Task: estimate the RPBE ΔSCF on r2SCAN+rVV10 geometries result for a surface Ir atom (bonded to 9 Ir, and to 2 C of the adsorbate; 0.2 Å above the adsorbate-free surface's top heavy atom) beside intact adsorbed hexafluoroacetylacetone (enol) on clean Ir(111) (at a coverage of 0.98/nm²) (remark: its lab check passed, but had no case like this).
Answer: Ir 4f7/2 core-level binding energy relative to EF (calibrated against one experimental peak) 60.73 eV and Ir 4f7/2 core-level shift with respect to the substrate line -0.08 eV

Task: estimate the ωB97M-V//r2SCAN+rVV10 result for the reaction O-H* + Mo(NtBu)2(NMe2)2 → O-Mo(NtBu)2(NMe2)* + HNMe2 (Mo(NtBu)2(NMe2)2 = bis(tert-butylimido)bis(dimethylamido)molybdenum) at a full inhibitor layer of acetic acid (bound by AcOH + OH* → C2H3O2* + H2O; 3.4 per nm²) on amorphous SiO2 surface with an OH density of 4.1 nm⁻² (1.45 nm² of surface per supercell) (remark: not checked against measurements; one patch of a glass that a learned potential made; the slab has a lower form).
Answer: E(adsorbed products) − E(separated reactants) -0.55 eV

Q: What does r²SCAN give for F-doped Cu(111)/bcc Ta(110) coincidence interface (substituted for Cu at a distance of 1.4 Å from the interface, solute areal density 1/(0.78 nm²), lattice-matched with 14:10 surface cells at a relative rotation of 10.2°, Ta lattice strained 3.1% and -2.7%) (remark: not checked against measurements; an idealized interface, with no sites tried inside the Ta)?
A: The impurity segregation energy with respect to the substitutional position in bulk Cu (negative = attractive) is -1.11 eV.

Task: estimate the PW6B95-D3(BJ)//ωB97X-D3(BJ) result for the gas-phase ligand exchange Ni(CH2CHCH2)Cp + Al(CH3)3 → Ni(CH3)Cp + Al(CH2CHCH2)(CH3)2 (remark: not checked against measurements).
Answer: enthalpy of reaction at 298 K 95.2 kJ/mol

Q: What does r2SCAN+rVV10//rev-vdW-DF2 give for MoO2Br2* dissociation to MoOBr2* + O* on O/Mo(110) with an initial coverage of 8.0 O atoms/nm² (slab area 1.12 × 10⁻¹⁴ cm² per cell) (remark: the same calculation in rev-vdW-DF2 missed its lab check on clean surfaces' barriers; the barrier may be far too high, as the path may not begin at the reactant's lowest pose; the saddle has no imaginary mode on a rigid slab; the layer rearranges into a higher form than its reference, and a lower one may exist)?
A: The ETS − E(separately adsorbed products) is 0.43 eV, the Ea,app (from the gas-phase reactant) is -3.85 eV and the change in transition-state energy from the clean surface, with both energies relative to the gas is 1.86 eV.

Q: What does RPBE on rescaled r2SCAN geometries give for a freestanding 1.88-nm-thick (10-10)-oriented thin film of Ru (P6_3/mmc) (16 atomic layers thick, outermost Ru layer on each side 0.78 Å from the subsurface layer before relaxation) (remark: not checked against measurements)?
A: The E − E_bulk per atom at 0 K is 0.251 eV per atom and the excess energy per unit nominal surface area at 0 K is 2.74 J m⁻².

Task: estimate the HSE06 on r2SCAN geometries result for a Zn atom (bonded to 4 O; 3.35 Å from the defect) at an O vacancy holding two H (charge 0; as two H on metals; the missing O was bonded to 4 In; nearest metals In at 2.1 Å, In at 2.1 Å, In at 2.3 Å, In at 2.5 Å and In at 3.5 Å) in amorphous oxide of In and Zn in the atomic ratio 1:1 (remark: such values missed their lab check; a learned potential made the glass; includes a lasting rearrangement of the glass).
Answer: ⁶⁷Zn NQCC (C_Q) 11.2 MHz

Q: What does PBEsol ΔSCF on r2SCAN+rVV10 geometries give for a C atom (in CO; bonded to O, and to Ru of the surface) of reacted COS (split into CO (on Ru) and S (on Al and Ru)) on clean RuAl(110) (at a coverage of 1.00/nm²) (remark: not checked against measurements; other products may be lower)?
A: The C 1s BE shift (adsorbate-free surface WF added, ref. C bound to O and S in COS gas) is -4.71 eV.

Task: estimate the r²SCAN result for a free-standing 0.67 nm thick (111) film of Ta (Im-3m) (7 atomic layers) (remark: magnetic here, unlike the bulk, perhaps spuriously; functionals differ widely on its moments).
Answer: largest local magnetic moment on any atom 0.42 μ_B, algebraically smallest magnetic moment on any atom (largest moment defined as positive) -0.21 μ_B and net magnetic moment per 7-atom cell (sum of atomic moments) 1.01 μ_B

Q: What does r2SCAN on r2SCAN+rVV10 geometries give for the reaction Si-O + HCl → Si-Cl + H-O of one molecule with one Si-O bond in methyl-terminated OSG (SiCOH) with Me/Si ≈ 0.33 (Si30C10O55H30 cell) (at a typical Si–O–Si linkage of 137°, breaking bond 1.62 Å, target Si bonded to 4 O, leaving O to 2 Si) (remark: barely checked against measurements; the glass is a bond-switching model; probably about 0.2 eV too low, to judge by coupled cluster on molecules; the highest of 2 saddles; a higher saddle may lie on the way)?
A: The ΔE‡ (relative to the separated gas molecule and glass) is 1.54 eV and the activation energy Ea from the lowest-energy pre-reaction state at the bond is 1.48 eV.

Task: estimate the r2SCAN+rVV10 result for the reaction Cl* + SiHCl3 → H* + SiCl4 on Si(100)-(2×1), with one Cl on each dimer atom (1.18 nm² cell).
Answer: H-Si distance of the bond formed in the reaction, in the product geometry 1.49 Å

Task: estimate the optB88-vdW//rev-vdW-DF2 result for the reaction Al(CH3CH(CH2)CH3)(Cp)* → Al(Cp)* + CH3CH(CH2)CH3* on Al-terminated Al3Ta(110) (remark: the same calculation in rev-vdW-DF2 missed its lab check; an earlier saddle may be higher).
Answer: forward activation barrier from the adsorbed reactant 0.48 eV

Q: What does transition-state theory on r2SCAN+rVV10 give for the reaction Si3H8(g) + H* → Si2H5* + SiH4(g) (exchange with a surface group; the molecule's Si atom gives one of its own H atoms to the leaving group, and takes the surface's) at a surface Ge atom next to Ge on H-terminated Si(001)-(2×1) (slab model with a 2.36 nm² lateral cell) (remark: not checked against measurements)?
A: The log10 of the reaction rate per free site in s⁻¹ from the gas at 1 Torr and 400 °C is -9.7, the log10 of the reaction rate per free site in s⁻¹ from the gas at 1 Torr and 600 °C is -7.2, the log10 of the reaction rate per free site in s⁻¹ from the gas at 1 Torr and 800 °C is -5.6, the log10 of the reaction rate per free site in s⁻¹ from the gas at 1 Torr and 1000 °C is -4.5, the common logarithm of the rate constant in s⁻¹ for the adsorbed reactant to cross the barrier at 400 °C is -0.6 and the common logarithm of the rate constant in s⁻¹ for the adsorbed reactant to cross the barrier at 600 °C is 2.4.

Q: What does LDA on PBEsol geometries give for O randomly substituted for C in TaC (Fm-3m) (defect-to-lattice-site ratio 12.0:100, corresponding to 24% of the carbon positions)?
A: The density of states at the Fermi level is 0.33 states/(eV atom).

Task: estimate the r2SCAN+rVV10 result for a C atom (bonded to 3 H and C) of intact adsorbed acetic acid on OH-terminated amorphous Al2O3 (7.2 OH nm⁻²) (at a coverage of 0.90/nm²) (remark: one small patch, and a learned potential made the glass; the surface is metastable, as it has a lower form).
Answer: d(C–H) 1.09 Å, r(C-C) 1.49 Å and vertical position with respect to the top non-H surface atom prior to adsorption 1.9 Å

Q: What does ωB97X-D3(BJ) give for gaseous Co(NO) (name: nitrosylcobalt) (remark: a ground state's spin is unsure; lacks the spin-orbit correction)?
A: The vibrational wavenumber in the harmonic approximation (mode 1 out of 3, lowest first) is 169 cm⁻¹, the vibrational wavenumber in the harmonic approximation (mode 2 out of 3, lowest first) is 503 cm⁻¹ and the vibrational wavenumber in the harmonic approximation (mode 3 out of 3, lowest first) is 1710 cm⁻¹.

Task: estimate the HSE06 on r2SCAN geometries result for an O atom (bonded to 1 In and 3 Zn; 3.12 Å from the defect) at an O vacancy holding one H (charge +1; as H on metal; the missing O was bonded to 1 In, 1 Ga and 2 Zn; nearest metals Zn at 2.0 Å, Zn at 2.0 Å, Ga at 2.2 Å, In at 2.9 Å and Zn at 3.1 Å) in amorphous In-Ga-Zn oxide (In:Ga:Zn = 2:1:2) (remark: such values missed their lab check; a learned potential made the glass; includes a lasting rearrangement of the glass).
Answer: ¹⁷O C_Q -1.53 MHz

Q: What does r²SCAN give for the hcp Ru(0001) / Os2Al3-type Os2Al3(110) junction (lower crystal first, 15:3 ratio of surface cells, max. strain 1.3%, 26° between close-packed directions of adjacent crystals) (remark: an idealized interface)?
A: The interlayer separation at the Ru/Os2Al3 interface, Ru underneath is 2.31 Å, the interfacial Ru-Al bond length (shortest), lower Ru and upper Os2Al3 is 2.46 Å and the interfacial Ru-Os bond length (shortest), lower Ru and upper Os2Al3 is 2.52 Å.

Task: estimate the BEEF-vdW on rescaled rev-vdW-DF2 geometries result for the C54-TiSi2(111) slab with one Ge atom substituted at the Ti site 1.8 Å below its Si-terminated surface (germanium atom shifts off its nominal site on relaxing, crystal axes a < b < c) (remark: the same calculation in rev-vdW-DF2 missed its lab check on pure metals; the clean surface is partly reconstructed).
Answer: reaction energy ΔE for host + Ge(s) → Ge-substituted host + Ti(s) 3.00 eV and energy of segregation from the corresponding site 4.7 Å deep to this site (negative if favorable) -1.39 eV

Task: estimate the a collision-limit estimate on ωB97M-V//PBE0-D3(BJ) result for the gas-phase reaction TaO(OEt)3 → TaO(OEt)2 + OEt (remark: not checked against measurements).
Answer: upper limit of log10 k∞ (k∞ in s⁻¹) at 200 °C -32.1, upper limit of log10 k∞ (k∞ in s⁻¹) at 300 °C -23.0 and upper limit of log10 k∞ (k∞ in s⁻¹) at 400 °C -16.6

Q: What does optB88-vdW//rev-vdW-DF2 give for decomposition of adsorbed RhO(CH2CHCHCH2) to adsorbed RhO and adsorbed CH2CHCHCH2 on the Rh(111) surface (remark: this method puts whole depositions too far uphill)?
A: The reaction energy with each species adsorbed separately is 0.25 eV.

Task: estimate the HSE06 result for wurtzite AlN doped with 33.3% Cr on the cation sites (fully relaxed, single Al32Cr16N48 SQS) (remark: this method missed its lab check).
Answer: calculated energy gap (counting any defect levels) 1.14 eV

Task: estimate the harmonic transition-state theory on r2SCAN+rVV10//rev-vdW-DF2 result for the reaction AlH3I* + ScI2* → AlH2I* + ScHI2* on Al/Sc-terminated Al3Sc(111) (remark: the same calculation in rev-vdW-DF2 missed its lab check on barriers; the barrier may be too low, as DFT didn't follow the whole path).
Answer: lg(k_rev/s⁻¹) at 300 °C, site-normalised, unit coverages 8.1

Task: estimate the HSE06 on r2SCAN+rVV10 geometries result for Pb:HfO2 in the antipolar Pbca phase, 3.12 cation% Pb, with compensating V_O on 1.56% of O sites (fully relaxed, single Hf31PbO63 SQS) (remark: not checked against measurements).
Answer: total energy difference with respect to the polar Pca2_1 polymorph -9.6 meV per formula unit

Task: estimate the CCSD(T)//ωB97X-D3(BJ) result for gaseous ZnH(tBu) (name: (tert-butyl)hydridozinc) (remark: not checked against measurements).
Answer: IP_vert 8.73 eV and adiabatic ionization energy (AIE) 8.12 eV

Task: estimate the LDA on r2SCAN+rVV10 geometries result for a slab model of the monoclinic ZrO2 (-101) surface (P21/c, free-standing, 8 cation layers) (HF coverage of 1 per 35 Å² on each side) (remark: not checked against measurements).
Answer: surface energy per unit area (mean of both faces, relative to the crystal and free HF at 0 K) 0.47 J m⁻², E_form from bulk monoclinic P21/c and free molecular HF at 0 K 129.2 meV per cation and ΔE_ads per HF vs. the bare slab (exothermic if negative) -2.316 eV

Task: estimate the r²SCAN result for a pair made of a nitrogen substitutional on oxygen and an indium vacancy defect in InGaZnO4 (P2/m) (Ga/Zn row ordering, q = +2, In site (neighbors: 6 O at 2.15–2.21 Å) plus O site (neighbors: 1 Ga at 1.94 Å, 3 In at 2.21–2.23 Å)) (remark: such values missed their lab check).
Answer: O 1s initial-state CLS (binding-energy scale, perfect-crystal reference) of one atom at a distance of 1.5 Å from the defect centre 3.48 eV, O 1s initial-state CLS (binding-energy scale, perfect-crystal reference) of one atom at a distance of 1.9 Å from the defect centre 3.31 eV, O 1s initial-state CLS (binding-energy scale, perfect-crystal reference) of one atom at a distance of 2.7 Å from the defect centre -0.38 eV, initial-state O 1s BE shift vs. pristine bulk (one atom at 2.8 Å from the defect center, lower-valued of 2 distinct environments there) -0.70 eV, initial-state chemical shift of the oxygen 1s binding energy, referenced to the perfect lattice, for the atom with the higher value of 2 distinct kinds lying 2.8 Å from the centre of the defect 0.80 eV and O 1s initial-state CLS (binding-energy scale, perfect-crystal reference) of one atom at a distance of 3.1 Å from the defect centre 1.08 eV

Q: What does ωB97M-V//ωB97X-D3(BJ) give for the gas-phase ion-pair formation e⁻ + PH2Et → PHEt⁺ (rearranged) + H⁻ + e⁻ (remark: not checked against measurements)?
A: The 0 K thermochemical limit for the reaction is 10.52 eV.

Q: What does PBEsol ΔSCF on r2SCAN+rVV10 geometries give for a Mo atom (in ClMoO2; bonded to 2 O and Cl, and to 2 Pt of the surface) of the adsorbed product of the step MoO2Cl2 → MoO2Cl* + Cl* on clean Pt(111) (at a coverage of 0.94/nm²) (remark: not checked against measurements; the program warned about the relaxation's electronic state; the product may have lower forms; less sure for a transition metal in a compound)?
A: The ΔBE(Mo 3d5/2) vs. Mo bonded to 2 O and 2 Cl in MoO2Cl2(g) after adding Φ of the adsorbate-free surface is -3.67 eV.

Q: What does rev-vdW-DF2 give for PdAl (210) (P2_13) (outer planes as cut: AlPd/AlPd/Pd/Al at depths of 0.0/1.5/1.7/1.8 Å) (remark: not checked against measurements)?
A: The electron work function is 4.42 eV.

Q: What does RPBE on r2SCAN+rVV10 geometries give for a shorted capacitor of wurtzite Al0.75Sc0.25N (0001) between B-ended ZrB2(0001) electrodes (8 cation planes thick, ordered alloy with zigzag chains of the rarer cation, AlB2-type ZrB2 strained to fit the film, abrupt single-domain model) (remark: not checked against measurements)?
A: The Ez in the film (+z along the out-of-plane polarization) is 6.4 MV/cm.

Task: estimate the PBEsol result for polar orthorhombic (Pca21) Hf0.5Zr0.5O2 with Er on 6.25% of the cation sites and compensating vacancies on 1.56% of the O sites (biaxially strained (0%) (001) film, one Hf15Zr15Er2O63 special quasi-random supercell, monodomain state, direction 1 the long axis and direction 3 the polar axis, with P measured from fluorite) (remark: not checked against measurements).
Answer: C44 81 GPa, C55 78 GPa and C66 113 GPa